Simulation summary

Formula; Symmetry; Case; Theory; Remark; Result
Mn₂SbPSe₆; R3; -; DFT-LDA; -; "density of states within about 0.2 eV of the Fermi level 0.513 states/eV per atom; spin polarisation near the Fermi level 36.30 %; largest spin moment on one atom 3.740 μB"
ZrTiSi2; Pmn21; (100) surface, 3.7 Å film; DFT-LDA; -; density of states within about 0.2 eV of the Fermi level 0.761 states/eV per atom
(101̄0) hexagonal Ta₂N surface; P3̄1m; 13.7 Å thick; DFT (PBEsol); -; density of states within about 0.2 eV of the Fermi level 0.567 states/eV per atom
(112̄0) NiGe surface; R3̄m; 8.4 Å thick; DFT (PBEsol); -; density of states within about 0.2 eV of the Fermi level 0.592 states/eV per atom
(010) FePdNi surface; Imm2; 8.8 Å thick; DFT (PBEsol); -; "density of states within about 0.2 eV of the Fermi level 1.069 states/eV per atom; spin polarisation near the Fermi level -67.47 %; largest spin moment on one atom 3.042 μB"
Sc₃Al; -; (111) surface slab, thickness of about 10 Å, with substitution of the outermost Sc by Ni; DFT-LDA; -; density of states within about 0.2 eV of the Fermi level 0.832 states/eV per atom
AgCdSb; F4̄3m; -; DFT (PBE); -; "density of states within about 0.2 eV of the Fermi level 0.312 states/eV per atom; mean Fermi velocity 9.161 10⁵ m/s"
AuCoAs2; P-3m1; (11-20) surface, 7.7 Å film; DFT (PBEsol); -; density of states within about 0.2 eV of the Fermi level 0.662 states/eV per atom
(101̄0) ScAgGe surface; P6̄2m; 3.9 Å thick; DFT (PBE); -; density of states within about 0.2 eV of the Fermi level 1.018 states/eV per atom
CdO; Fm-3m; (001) surface, 4.8 Å film; optB86b-vdW; -; density of states within about 0.2 eV of the Fermi level 0.076 states/eV per atom
Ta; Im-3m; (001) surface, 11.5 Å film; DFT (r2SCAN); -; density of states within about 0.2 eV of the Fermi level 0.921 states/eV per atom
orthorhombic PdSe2; Pbca; (100) surface, 6.3 Å film; DFT (PBEsol); -; density of states within about 0.2 eV of the Fermi level 0.300 states/eV per atom
(110) Mo surface; -; 6.7 Å thick; DFT-LDA; -; density of states within about 0.2 eV of the Fermi level 1.016 states/eV per atom
W2MoGeSi5; Cm; (010) surface, 4.6 Å film; DFT (PBEsol); -; density of states within about 0.2 eV of the Fermi level 0.612 states/eV per atom
(101̄0) NiAs-type CrSb surface; -; 10.3 Å thick; DFT (PBEsol); -; "density of states within about 0.2 eV of the Fermi level 0.528 states/eV per atom; spin polarisation near the Fermi level 39.29 %; largest spin moment on one atom 2.999 μB"
(101̄0) δ′-NbN surface; P6₃/mmc; 10.1 Å thick; r2SCAN+rVV10; -; density of states within about 0.2 eV of the Fermi level 0.385 states/eV per atom
(010) In₅Sn surface; C2/m; 5.1 Å thick; DFT (PBEsol); -; density of states within about 0.2 eV of the Fermi level 0.498 states/eV per atom
(110) Ir surface; -; 8.2 Å thick; DFT (PBEsol); -; density of states within about 0.2 eV of the Fermi level 1.173 states/eV per atom
hexagonal TaSi₂; -; -; DFT-LDA; -; density of states within about 0.2 eV of the Fermi level 0.369 states/eV per atom
(101̄0) MnCoS₂ surface; P3̄m1; 5.7 Å thick; DFT (PBE); -; "density of states within about 0.2 eV of the Fermi level 0.700 states/eV per atom; spin polarisation near the Fermi level 33.55 %; largest spin moment on one atom 1.894 μB"
MgAl2; -; (0001) film, about 7 Å thick ({111} on the underlying cubic axes), with Cd for the outermost Al; DFT (PBE); doubtful; density of states within about 0.2 eV of the Fermi level 0.331 states/eV per atom
(001) Au₄Ag surface; C2/m; 18.4 Å thick; PBE+D3; -; density of states within about 0.2 eV of the Fermi level 0.298 states/eV per atom
(110) BeAlB surface; F4̄3m; 5.2 Å thick; PBE+D3(BJ); -; density of states within about 0.2 eV of the Fermi level 0.255 states/eV per atom
Ag; -; (111) surface slab, thickness t ≈ 7 Å; DFT (PBE); doubtful; density of states within about 0.2 eV of the Fermi level 0.308 states/eV per atom
HfTaS₂Te₂; P2/m; -; PBE+D3(BJ); -; density of states within about 0.2 eV of the Fermi level 0.479 states/eV per atom
1T-NbS2; P-3m1; sheet, 2 layers; DFT (PBEsol); -; density of states within about 0.2 eV of the Fermi level 0.585 states/eV per atom
HfZrSe4; R-3m; -; DFT (PBEsol); -; density of states within about 0.2 eV of the Fermi level 0.354 states/eV per atom
(010) Ta₂WCN₂ surface; Amm2; 8.8 Å thick; DFT (PBEsol); -; density of states within about 0.2 eV of the Fermi level 0.474 states/eV per atom
(112̄0) HfGa surface; P6̄m2; 7.8 Å thick; RPBE; -; density of states within about 0.2 eV of the Fermi level 0.820 states/eV per atom
(112̄0) MgRuN₂ surface; R3m; 6.5 Å thick; DFT (PBEsol); -; density of states within about 0.2 eV of the Fermi level 0.496 states/eV per atom
(110) fct CoPt surface; -; 3.8 Å thick; rVV10; -; "density of states within about 0.2 eV of the Fermi level 1.424 states/eV per atom; spin polarisation near the Fermi level -71.10 %; largest spin moment on one atom 2.037 μB"
K; Im3̄m; -; DFT-LDA; -; "density of states within about 0.2 eV of the Fermi level 0.764 states/eV per atom; mean Fermi velocity 8.240 10⁵ m/s"